Simulation summary

cubic MgO₂ [Pa-3]
functional: Boltzmann equation in r2SCAN
fractional contribution of intermode tunnelling to κph at T = 300 K from the phonon Boltzmann equation in r2SCAN: 2.30 %
r2SCAN Boltzmann-transport lattice thermal conductivity anisotropy (highest/lowest direction) at 300 K: 1.00
lowest principal lattice thermal conductivity at 300 K from the phonon Boltzmann equation with r2SCAN force constants: 39.42 W m⁻¹ K⁻¹
average relative linewidth ⟨Γ/ω⟩ at 300 K from the r2SCAN phonon Boltzmann equation: 0.77 %
r²SCAN-calculated mean κph at 300 K: 39.42 W m⁻¹ K⁻¹

CdI2-type SiS₂
functional: Boltzmann equation in r2SCAN+rVV10
fractional contribution of intermode tunnelling to κph at T = 300 K from the phonon Boltzmann equation in r2SCAN: 0.56 %
r2SCAN Boltzmann-transport lattice thermal conductivity anisotropy (highest/lowest direction) at 300 K: 12.07
lowest directional κL at 300 K (r2SCAN+vdW): 2.949 W m⁻¹ K⁻¹
mean phonon Γ/ω (r2SCAN+vdW, 300 K): 1.0 %
average κL at 300 K (BTE, r2SCAN): 24.72 W m⁻¹ K⁻¹

cubic Hg₃BeTe₄ [P-43m]
functional: Boltzmann equation in r2SCAN+rVV10
fractional contribution of intermode tunnelling to κph at T = 300 K from the phonon Boltzmann equation in r2SCAN: 15.43 %
r2SCAN Boltzmann-transport lattice thermal conductivity anisotropy (highest/lowest direction) at 300 K: 1.00
lowest principal lattice thermal conductivity at 300 K from the phonon Boltzmann equation with r2SCAN force constants: 0.77 W m⁻¹ K⁻¹
average relative linewidth ⟨Γ/ω⟩ at 300 K from the r2SCAN phonon Boltzmann equation: 6.81 %
average κL at 300 K (BTE, r2SCAN): 0.77 W m⁻¹ K⁻¹

chalcopyrite CuAlSe₂ [I-42d]
functional: Boltzmann equation in r2SCAN
fractional contribution of intermode tunnelling to κph at T = 300 K from the phonon Boltzmann equation in r2SCAN: 1.96 %
r2SCAN Boltzmann-transport lattice thermal conductivity anisotropy (highest/lowest direction) at 300 K: 1.10
lowest principal lattice thermal conductivity at 300 K from the phonon Boltzmann equation with r2SCAN force constants: 5.54 W m⁻¹ K⁻¹
average relative linewidth ⟨Γ/ω⟩ at 300 K from the r2SCAN phonon Boltzmann equation: 1.74 %
average κL at 300 K (BTE, r2SCAN): 5.73 W m⁻¹ K⁻¹
r2SCAN orientationally averaged lattice thermal conductivity κ_lat for 20 nm grains at 300 K: 1.34 W m⁻¹ K⁻¹

hexagonal KZnSb [P6₃/mmc]
functional: Boltzmann equation in r2SCAN
fractional contribution of intermode tunnelling to κph at T = 300 K from the phonon Boltzmann equation in r2SCAN: 1.91 %
r2SCAN Boltzmann-transport lattice thermal conductivity anisotropy (highest/lowest direction) at 300 K: 4.16
minimum over directions of the r2SCAN lattice thermal conductivity (LTC) at 300 K: 0.93 W m⁻¹ K⁻¹
average relative linewidth ⟨Γ/ω⟩ at 300 K from the r2SCAN phonon Boltzmann equation: 2.38 %
average κL at 300 K (BTE, r2SCAN): 2.89 W m⁻¹ K⁻¹

triclinic La₄Bi₂O₉ [P1]
functional: Boltzmann equation in r2SCAN
fractional contribution of intermode tunnelling to κph at T = 300 K from the phonon Boltzmann equation in r2SCAN: 30.13 %
r2SCAN Boltzmann-transport lattice thermal conductivity anisotropy (highest/lowest direction) at 300 K: 1.49
lowest principal lattice thermal conductivity at 300 K from the phonon Boltzmann equation with r2SCAN force constants: 1.07 W m⁻¹ K⁻¹
average relative linewidth ⟨Γ/ω⟩ at 300 K from the r2SCAN phonon Boltzmann equation: 5.53 %
average κL at 300 K (BTE, r2SCAN): 1.29 W m⁻¹ K⁻¹

monoclinic NdGaTe₂ [P2₁/m]
functional: Boltzmann equation in r2SCAN+rVV10
fractional contribution of intermode tunnelling to κph at T = 300 K from the phonon Boltzmann equation in r2SCAN: 13.48 %
ratio of the largest to the smallest principal lattice thermal conductivity at 300 K in r2SCAN with van der Waals interactions: 1.15
lowest directional κL at 300 K (r2SCAN+vdW): 1.13 W m⁻¹ K⁻¹
mean phonon Γ/ω (r2SCAN+vdW, 300 K): 6.3 %
average κL at 300 K (BTE, r2SCAN): 1.22 W m⁻¹ K⁻¹

rhombohedral Sc₂SiTe [R-3m]
functional: Boltzmann equation in r2SCAN
fractional contribution of intermode tunnelling to κph at T = 300 K from the phonon Boltzmann equation in r2SCAN: 1.00 %
average relative linewidth ⟨Γ/ω⟩ at 300 K from the r2SCAN phonon Boltzmann equation: 0.80 %

cubic Ca₆ZrO₈ [Fm-3m]
functional: Boltzmann equation in r2SCAN
fractional contribution of intermode tunnelling to κph at T = 300 K from the phonon Boltzmann equation in r2SCAN: 5.56 %
r2SCAN Boltzmann-transport lattice thermal conductivity anisotropy (highest/lowest direction) at 300 K: 1.00
lowest principal lattice thermal conductivity at 300 K from the phonon Boltzmann equation with r2SCAN force constants: 7.47 W m⁻¹ K⁻¹
average relative linewidth ⟨Γ/ω⟩ at 300 K from the r2SCAN phonon Boltzmann equation: 1.94 %
r²SCAN-calculated mean κph at 300 K: 7.47 W m⁻¹ K⁻¹

MgCd4S5 [I-4]
functional: Boltzmann equation in r2SCAN+rVV10
fractional contribution of intermode tunnelling to κph at T = 300 K from the phonon Boltzmann equation in r2SCAN: 1.44 %
r2SCAN Boltzmann-transport lattice thermal conductivity anisotropy (highest/lowest direction) at 300 K: 1.27
lowest principal lattice thermal conductivity at 300 K from the phonon Boltzmann equation with r2SCAN force constants: 5.74 W m⁻¹ K⁻¹
average relative linewidth ⟨Γ/ω⟩ at 300 K from the r2SCAN phonon Boltzmann equation: 1.20 %
mean phonon thermal conductivity κph at 300 K calculated using r2SCAN with van der Waals corrections: 6.8 W m⁻¹ K⁻¹

trigonal Ag₂GaAlO₄ [P-3m1]
functional: Boltzmann equation in r2SCAN
fractional contribution of intermode tunnelling to κph at T = 300 K from the phonon Boltzmann equation in r2SCAN: 1.00 %
r2SCAN Boltzmann-transport lattice thermal conductivity anisotropy (highest/lowest direction) at 300 K: 1.07
lowest principal lattice thermal conductivity at 300 K from the phonon Boltzmann equation with r2SCAN force constants: 26.01 W m⁻¹ K⁻¹
average relative linewidth ⟨Γ/ω⟩ at 300 K from the r2SCAN phonon Boltzmann equation: 1.10 %
r²SCAN-calculated mean κph at 300 K: 27.3 W m⁻¹ K⁻¹

Cs2Ga6Ge3Te14 [P-3m1]
functional: Boltzmann equation in r2SCAN+rVV10
fractional contribution of intermode tunnelling to κph at T = 300 K from the phonon Boltzmann equation in r2SCAN: 20.27 %
r2SCAN Boltzmann-transport lattice thermal conductivity anisotropy (highest/lowest direction) at 300 K: 1.49
lowest principal lattice thermal conductivity at 300 K from the phonon Boltzmann equation with r2SCAN force constants: 0.41 W m⁻¹ K⁻¹
average relative linewidth ⟨Γ/ω⟩ at 300 K from the r2SCAN phonon Boltzmann equation: 4.38 %
mean phonon thermal conductivity κph at 300 K calculated using r2SCAN with van der Waals corrections: 0.482 W m⁻¹ K⁻¹